When As2Se3 (C2/m, #12) is calculated with HSE06+D3, the average distance from As to its 3 nearest neighbors is 2.493 Å. We ran r2SCAN on Ni2BiSbAs2 (P21, #4) and found that its average distance from As to its 3 nearest neighbors is 2.423 Å.